First-principles data

Q: What does PBEsol give for Al on Li's site paired with one Li vacancy in Al3Li (Pm-3m) (remark: not checked against measurements)?
A: The binding energy Eb (Li vacancy and Al on Li's site, energy cost of separating the pair) is 0.01 eV.

Q: What does r²SCAN+rVV10 give for the reaction AlMe2(OiPr) → AlMe(OiPr)* + Me* (AlMe2(OiPr) = isopropoxodimethylaluminium) at a full inhibitor layer of acetic acid (bound by AcOH → C2H3O2* + ½ H2; 6.7 per nm²) on bare Cu(111) slab (supercell area of 1.48 nm²) (remark: not checked against measurements; the inhibitors move aside, over an unknown barrier)?
A: The reaction energy to the adsorbed products, relative to the separated reactants is -1.51 eV.

Task: estimate the HSE06 result for the point defect Cu_Ga in wurtzite gallium nitride (energetically preferred configuration in each charge state) (remark: not checked against measurements).
Answer: change in charged-state formation energy at EF = VBM, q = +1, hydrostatic ΔV/V = -1.5% 11 meV, change in charged-state formation energy at EF = VBM, q = +1, hydrostatic ΔV/V = +1.5% -13 meV, formation enthalpy change of the defect in charge state +1 with -2% equibiaxial strain in the (001) plane, Fermi energy at the valence-band edge 67 meV, formation enthalpy change of the defect in charge state +1 with +2% equibiaxial strain in the (001) plane, Fermi energy at the valence-band edge 40 meV, ΔE_form (-1% strain, uniaxial stress ∥ [100], q = +1, EF at VBM, most stable orientation) 50 meV and ΔE_form (+1% strain, uniaxial stress ∥ [100], q = +1, EF at VBM, most stable orientation) 21 meV

Q: What does PBEsol (partly with r²SCAN force constants) + T-matrix and Boltzmann transport give for Al on Ga's site in zinc-blende GaSb (F-43m) (neutral, 1e20 defects/cm³, 300 K, relaxation-time approximation) (remark: the same calculation in r2SCAN missed its lab check; the host's gap nearly or wholly closes in this functional)?
A: The 50% accumulation frequency of the lattice thermal conductivity is 1.1 THz and the MFP at the 50% point of the phonon thermal conductivity accumulation function is 430 nm.

Q: What does r²SCAN+rVV10 give for the band of the scissor of CH2 bonded to C and Si (one mode per cell) at the reacting site after the step O-H* + Si(nPr)Cl3 → O-Si(nPr)Cl2* + HCl on α-cristobalite SiO₂(101) with a single-silanol density of 4.9 nm⁻² (simulation cell of 1.6 nm²) (remark: not checked against measurements; the product may have lower forms)?
A: The IIR per cell (E ⊥ surface) is 3.1 km/mol.

Q: What does r²SCAN+rVV10 give for anatase TiO2 with 2 Sc for Ti and 1 O vacancy in 16 formula units (lowest arrangement found, stress-free, space group Pm) (remark: not checked against measurements)?
A: The mean distance between scandium and its coordinating neighbours is 2.077 Å, the CN_eff(Sc) is 5.6, the mean distance between titanium and its coordinating neighbours is 1.933 Å and the CN_eff(Ti) is 5.7.

Q: What does harmonic transition-state theory on r²SCAN+rVV10//rev-vdW-DF2 give for the reaction Ir(EtCp)* + H* → Ir* + EtCpH* on Si-terminated IrSi(011) (axes b < a < c) (EtCpH: 1-ethylcyclopentadiene) (remark: the same calculation in rev-vdW-DF2 missed its lab check on barriers; the saddle is only one stage's, and another may be higher; a much lower path may exist; DFT didn't follow the whole path)?
A: The base-10 logarithm of the per-site forward rate constant in s⁻¹ at 200 °C and unit coverages is -16.9, the base-10 logarithm of the per-site forward rate constant in s⁻¹ at 300 °C and unit coverages is -11.8, the base-10 logarithm of the per-site forward rate constant in s⁻¹ at 400 °C and unit coverages is -8.2 and the log10 of the reverse reaction rate per site in s⁻¹ at unit coverages and 300 °C is 2.6.

Task: estimate the LDA result for gadolinium-doped wurtzite GaN (33.3% of cation sites) (film orientation (0001), +1% biaxial strain, Ga₃₂Gd₁₆N₄₈ simulation cell, one quasi-random structure) (remark: not checked against measurements).
Answer: kt2 (electromechanical coupling) 10.6 %

Q: What does DD-PBE0 on HSE06 geometries give for a nearest-neighbor O_C–Va_C pair in 4H-silicon carbide (4H polytype, charge -1, spin 1/2, on the hexagonal site of C and the quasi-cubic site of C, about Cs symmetry, nucleus: Si with 3 C at 1.90 to 1.97 Å and 1 Si at 2.42 Å, 2.42 Å from the atom with the most spin, mean of 2 alike)?
A: The net spin within the atom's Voronoi cell is 0.110 electrons.

Q: What does rev-vdW-DF2 give for Ni(CH2CHCH2)Cp adsorbed on Al/Ni-terminated NiAl(110) precovered with 3.2 I per nm² (A = 0.94 nm²)?
A: The r_max(Ni–C), adsorbate-internal bonds is 2.15 Å and the r_max(C–C), adsorbate-internal bonds is 1.44 Å.

Q: What does r²SCAN+rVV10 give for Hf₀.₅Zr₀.₅O₂ with the monoclinic P21/c structure and 6.25% cationic substitution by Ce (εxx = εyy = 0% referred to the polar phase's (111) plane, this phase's own lowest-energy orientation, one SQS realization, Hf₁₅Zr₁₅Ce₂O₆₄) (remark: not checked against measurements; the monoclinic phase is strongly distorted)?
A: The pseudocubic lattice parameter, shortest axis is 5.090 Å, the second-longest pseudocubic lattice parameter is 5.197 Å and the longest pseudocubic lattice parameter is 5.404 Å.

Task: estimate the r²SCAN ΔSCF on r²SCAN+rVV10 geometries result for a Cl atom (bonded to Si of the surface) of reacted HfCl4 (split into Cl3Hf (on Si) and Cl (on Si)) on bare Si(111), with adatoms and rest atoms (2×2) (0.65 nm⁻² coverage) (remark: its lab check passed, but had no case like this; the real surface's full reconstruction is left out; other products may be lower).
Answer: Cl 2p3/2 core-electron binding energy (CEBE) from the adsorbate-free substrate's vacuum level on a scale anchored to one measured line 203.93 eV

Task: estimate the r2SCAN result for inverse perovskite Ba3PbO (Pm-3m) (r2SCAN structure) (remark: without dispersion, so weakly bound layers or chains may lie too far apart; its Fermi surface is small, so slight doping could change this greatly; it has a gap, or nearly one, in some functional, so may be no metal).
Answer: ρ₀ × λ, isotropic constant electron mean free path 939 ×10⁻¹⁶ Ω m²

Q: What does RPBE//rev-vdW-DF2 give for CH₃C(CH₃)NCCH₃(ads) on CoSi₂(111) with Si termination (remark: the same calculation in rev-vdW-DF2 missed its lab check)?
A: The ΔE_form with CH₄, NH₃ and H₂ gases as the energy reference is 6.09 eV.

Q: What does ωB97M-V/SMD//B3LYP-D4 give for Si–N bond cleavage by F⁻ in the silicon nitride cluster model Si(NH₂)(OH)₂-NHSiH₃ in aqueous solution (microsolvated by 3 extra waters, 1 mol/L etchant, associative route) (remark: this method missed its lab check; ωB97M-V's Si-N barriers are far below those from measured etch rates)?
A: The Gibbs energy of activation at 25 °C taken as the largest increase from the reactants or any preceding minimum is 69.2 kJ/mol, the log10 of the per-bond transition state theory rate in s⁻¹ at 25 °C in 1 M etchant is 0.7 and the log_10 of the per-bond second-order Eyring rate constant (M⁻¹ s⁻¹) at 25 °C in the dilute limit is 0.7.

Task: estimate the RPBE//rev-vdW-DF2 result for the elementary step *SiH₃Cl → *SiH₃ + *Cl on the Si/Ti-terminated (131) facet of TiSi₂ (C54 structure, a < b < c) (remark: it probably has a faster way to split).
Answer: activation barrier relative to the adsorbed reactant 0.20 eV and saddle-point energy with respect to the gaseous reactant -0.50 eV

Task: estimate the PBEsol on rescaled r²SCAN geometries result for a freestanding 0.72 nm (110) film of cubic Al₃Sc (scandium trialuminide) (Pm3̄m) (5-atomic-layer slab, Al termination on both surfaces, ordered H overlayer adsorbed on the upper one at a coverage of 4.2 atoms/nm²) (remark: not checked against measurements).
Answer: surface binding energy per adsorbed H atom with respect to ½ H₂ (negative if favourable, not ZPE-corrected) -0.37 eV

Task: estimate the rev-vdW-DF2//r²SCAN+rVV10 result for an inhibitor layer of imidazole (bound by imidazole → C3H3N2* + H*, opening a bond of the surface) on amorphous Si₃N₄ film surface with NH₂ and NH site densities of 4.3 and 4.3 nm⁻², respectively (supercell area of 1.16 nm²) (remark: r2SCAN+rVV10 missed its lab check on layers' densities and losses; one patch of a glass that a learned potential made; sensitive to the site; the slab has a lower form; this layer may not form).
Answer: reaction energy per molecule for raising the grafting density from 0 to 0.9 nm⁻² -1.15 eV

Q: What does ωB97M-V//r²SCAN+rVV10 give for the etch step *Al + *OH + HBr(g) → *Al-Br + H2O(g) (HBr turning OH into H2O) on OH-terminated α-Al₂O₃(0001) (hydroxylated, 15.3 bridging groups per nm²) (cell area 1.37 nm²) (remark: not checked against measurements)?
A: The ΔEr from isolated reactants to desorbed products is 0.31 eV and the ΔE_rxn (separated reactants → separated products, most favourable site found) is 0.31 eV.

Task: estimate the rev-vdW-DF2//r²SCAN+rVV10 result for the reaction SiH2I2(g) → SiH2I* + I* (dissociative adsorption) at two bonded surface atoms (bare Ge and bare Ge) on hydrogen-passivated germanium (110) surface outside the reaction site (surface supercell of 1.36 nm²) (remark: r2SCAN+rVV10 missed its lab check on barriers).
Answer: activation energy with respect to the adsorbed reactant 0.22 eV, TS energy vs. separated reactants -0.26 eV, barrier for the reverse reaction 1.45 eV and overall barrier height, largest energy difference between any state and a later, higher one 0.22 eV

Q: What does r2SCAN give for the Σ19 (116)[1-10] symmetric tilt grain boundary in rock-salt TiN (remark: not checked against measurements)?
A: The separation energy per unit area with respect to the crystal's relaxed free surfaces is 1.72 J m⁻² and the W_sep (perfect crystal, cleaved on the boundary planes) is 4.22 J m⁻².

Q: What does RPBE//rev-vdW-DF2 give for the reaction BH2Br* → BH2* + Br* on Mo(110) (remark: not checked against measurements)?
A: The ΔE of reaction with adsorbates at infinite separation is -0.95 eV.

Task: estimate the LAK on r²SCAN geometries result for a Zn atom (neighbours O at 1.92, 1.98, 2.05 and 2.17 Å; nearest metal Ga at 2.82 Å; 2.34 Å from the defect) at an O vacancy holding one H (charge 0; as H on metal; the missing O was bonded to 1 Ga and 2 Zn; nearest metals Ga at 1.6 Å, Zn at 1.7 Å, Zn at 2.3 Å, Ga at 3.2 Å and Ga at 3.4 Å) in amorphous oxide of Ga and Zn in the atomic ratio 1:1 (remark: not checked against measurements; a learned potential made the glass; the isotropic part lacks core polarization; this form is never the stable one in HSE06).
Answer: a_iso(⁶⁷Zn) -5.0 MHz, ⁶⁷Zn hyperfine tensor eigenvalue closest to zero -3.6 MHz, principal ⁶⁷Zn hyperfine coupling constant of intermediate magnitude -5.7 MHz and largest-magnitude principal value of the ⁶⁷Zn hyperfine tensor -5.9 MHz

Q: What does transition-state theory on HSE06-D3(BJ)//r²SCAN+rVV10 give for the reaction CF3C2H4SH → C3H4F3S* + H* (by S-H scission) on amorphous HfO₂ with 6.7×10¹⁴ OH/cm² (surface cell area 1.19 nm², p = 10 Pa) (remark: r2SCAN+rVV10 missed its lab check on sticking probabilities; one patch of a glass that a learned potential made; the product can fall back, so it assumes a further step that takes 1 s; the product is barely a minimum; with estimated vibrations)?
A: The log10 of the net turnover frequency in s⁻¹ at 150 °C, neglecting competing reactions is -1.7, the log10 of the net turnover frequency in s⁻¹ at 250 °C, neglecting competing reactions is -4.1, the log10 of the net turnover frequency in s⁻¹ at 350 °C, neglecting competing reactions is -5.7 and the log10 of the net turnover frequency in s⁻¹ at 450 °C, neglecting competing reactions is -6.8.